Calculated properties

formula  symmetry  method  remark  relative energy vs. the P-6m2 ordering with 0% heteroatomic pairs [meV per atom]
ordered W0.5Mo0.5Se2  Amm2, no. 38  Hartree-Fock  doubtful: it includes the strain energy of another functional's geometry  -3.543